Simulation summary

[HSE06] Y₂CuGa [P4/mmm]: calculated E_gap = 0.00 eV
[HSE06] Ta₂Co₃Cu [R-3m], strained +6.75% in shear between [0001] and [1-100]: calculated E_gap = 0.00 eV
[evGW0@r²SCAN] Li₂BaI₄ [C2/m]: calculated E_gap = 6.61 eV
[DSH] InAl₂PAs₂ [Imm2], pressure: 2 GPa: calculated E_gap = 2.26 eV
[HSE06] YScP₂ [P4/mmm]: calculated E_gap = 0.00 eV
[PBEsol+SOC] AuPd₃ [I4/mmm], keeping the AuCu₃ lattice: calculated E_gap = 0.00 eV
[HSE06] Hf2Nb2CN3 [P4/mmm]: calculated E_gap = 0.00 eV
[TM] Sn₂Pb₃Si₃ [Cmm2], (001) in-plane biaxial strain of -0.5%: calculated E_gap = 0.00 eV
[LDA] SnGeSe₄ [Cmmm]: calculated E_gap = 0.00 eV
[HSE06] Y₂HfNbSi₂ [P-4m2], keeping the Y₂TaNbSi₂ lattice: calculated E_gap = 0.00 eV
[HSE06] MgCd₂Zn₂S₅ [Imm2], +1% (001) biaxial strain, out-of-plane dimension fixed: calculated E_gap = 2.70 eV
[LDA] WMoTe₄ [P-6m2]: calculated E_gap = 0.84 eV